## amorphous In-Ga-Zn oxide (In:Ga:Zn = 4:2:3), O atom (bonded to 2 In, 1 Ga and 1 Zn; 3.67 Å from the defect) at interstitial H (charge -1; as a hydroxyl; nearest metals Zn at 2.5 Å, Zn at 2.5 Å, In at 2.6 Å, In at 2.9 Å and In at 3.0 Å)
LAK on r2SCAN geometries results
remark: such values missed their lab check; a learned potential made the glass; it may ionize in a larger cell; metals trap two of the electrons, and in HSE06 such forms are almost never as stable as charge +1
quadrupole coupling C_Q of ¹⁷O: 2.20 MHz

## Si(100) 2×1 with both atoms of every dimer bearing one Cl, and F in place of 5.1 Cl per nm², 1.18 nm² supercell
HSE06//r2SCAN+rVV10 results
remark: r2SCAN+rVV10 missed its lab check on level shifts
shift of the vacuum level from the unmodified surface (against the potential deep in the slab): 0.40 eV

## a single Ru adatom on two layers of pseudomorphic Cu on Rh(111)
transition-state theory on RPBE results
remark: not checked against measurements; the search for paths was incomplete; the added element's arrangement is assumed; the prefactor is assumed, and may be tenfold off
rate per path of exchange with a surface atom (25 °C): 150000 s⁻¹
rate per path of exchange with a surface atom (100 °C): 6.5e+06 s⁻¹
rate per path of exchange with a surface atom (250 °C): 5e+08 s⁻¹
rate per path of exchange with a surface atom (400 °C): 6e+09 s⁻¹

## the gas-phase dissociative ionization e⁻ + Al(tBu) → Al⁺ + tBu + 2 e⁻
B2GP-PLYP-D3(BJ)//ωB97X-D3(BJ) results
remark: not checked against measurements
thermochemical threshold energy at 0 K: 8.32 eV

## o-HfO2 (Pca21) with 12.5 cation % Al filled layer by layer into adjacent cation planes stacked along [001] and compensating vacancies at 3.12% of the O positions, Hf28Al4O62 simulation cell under stress-free conditions, homogeneous 180° switching through the Pbcm structure with oxygen crossing the metal-atom planes
r2SCAN+rVV10 results
remark: this method missed its lab check; real films switch at far lower fields
intrinsic coercive field from the path's steepest slope (forward): 14.5 MV/cm
intrinsic coercive field from the path's steepest slope (backward): 14.5 MV/cm

## gas-phase dissociative electron attachment e⁻ + SbH2(SMe) → SbH2⁻ + SMe
ωB97M-V//ωB97X-D3(BJ) results
remark: not checked against measurements
thermochemical threshold energy at 0 K: 1.01 eV

## (0001) surface of fluorinated α-Al2O3, 15.3 F atoms/nm², reaction Al* + 3 F* + HI(g) → Al vacancy + AlF2I(g) + HF(g) at a top Al atom (originally bonded to 3 O and 3 F), 1.37 nm² supercell
ωB97M-V//r2SCAN+rVV10 results
remark: r2SCAN+rVV10 missed its lab check on which materials etch
overall reaction energy per atom removed: 4.99 eV

## β-Si3N4(0001) with 6.0 surface NH2 and 6.0 surface NH species per square nanometre, reaction N-BCl2* + NH3 + NH3 → N-BCl(NH2)* + NH3·HCl (co-reactant's ligand exchange; following N-H* + BCl3 → N-BCl2* + HCl; the grafted B is bonded to one NH of the surface), 1.50 nm² supercell
HSE06-D3(BJ)//r2SCAN+rVV10 results
remark: not checked against measurements
co-adsorption energy of both molecules before reaction (negative if bound): -1.36 eV
reaction energy (from the separated reactants to the adsorbed products, before desorption): -1.51 eV

## Ag [No. 225], free-standing 0.87 nm diameter [100] nanowire, 14 atoms per unit cell, T = 300 K, transport along the wire axis
PBEsol on rescaled r2SCAN geometries results
remark: not checked against measurements
ballistic conductance: 6.77 G₀
ballistic conductance per cross-sectional area: 0.913 ×10¹⁵ S/m²
ratio to the bulk's ballistic conductance per area: 1.05
ratio to the bulk's conductivity (at the same constant relaxation time): 0.775

## bare Mo(110), CF3COOH adsorbed, 1.12 nm² cell
r2SCAN+rVV10 results
molecular adsorption energy (negative if bound): -2.39 eV

## reactant complex of the gas-phase abstraction Cu(acac)2 + H → Cu(CH3C(O)CHC(CH2)O)(acac) + H2, triplet; acac: acetylacetonate
PW6B95-D3(BJ)//ωB97X-D3(BJ) results
remark: not checked against measurements
enthalpy at 298 K relative to the separated reactants: -1.3 kJ/mol

## vacuum-separated ZrO2 (101) slab containing 8 cation planes and constructed from the non-centrosymmetric orthorhombic structure (space group Pca2_1), top and bottom surfaces each with 1 adsorbed NH3 per 37 Å² cell, polar direction c
LDA on r2SCAN+rVV10 geometries results
remark: not checked against measurements; it may have no barrier to the lower form; sensitive to the arrangement of H; only metastable
vacuum level at the polarization's positive face minus that at its negative face: -1.17 eV

## single gas-phase pair of neutral Ne and Cu atoms, lowest state found, E(AB) − E(A) − E(B)
scalar-relativistic Hartree-Fock results
remark: not checked against measurements
interaction energy (1 Å apart): 44.86 eV
interaction energy (1.1 Å apart): 27.08 eV
interaction energy (1.2 Å apart): 16.46 eV
interaction energy (1.3 Å apart): 10.21 eV
interaction energy (1.4 Å apart): 6.532 eV
interaction energy (1.5 Å apart): 4.361 eV

## zero-bias (short-circuit) wurtzite Al0.67Sc0.33N(0001) capacitor with two SrO-terminated SrMoO3(001) contacts, 8 cation planes thick, ordered alloy with zigzag chains of the rarer cation, cubic perovskite SrMoO3 strained to fit the film, abrupt single-domain model
RPBE on r2SCAN+rVV10 geometries results
remark: not checked against measurements; an electrode reconstructed; sensitive to spin; carriers spilled into the film in r2SCAN+rVV10, so barriers and fields reflect a pinned band edge, not the interface
out-of-plane electric field in the film (negative if it opposes the polarization): -14.7 MV/cm

## HfSiO4 [I41/amd], F on O's site, charge 0, spin 1/2, about Cs symmetry, nucleus: O with 1 Si at 1.64 Å and 2 Hf at 2.10 to 2.29 Å, 2.85 Å from the atom with the most spin, mean of 2 alike
PBEsol on HSE06 geometries results
remark: this charge is never the stable one; the sign means little, as η is near 1
quadrupole coupling eQVzz/h of ¹⁷O: -2.43 MHz

## aqueous conversion of [Pb(NH3)(H2O)5]²⁺ (distorted pentagonal pyramidal, singlet) to [Pb(NH3)(H2O)4]²⁺ (square pyramidal, singlet), water in the balanced reaction taken as liquid
ωB97M-V/SMD//B3LYP-D4 with no outer waters results
remark: not checked against measurements
standard Gibbs energy change at 25 °C: -3.9 kJ/mol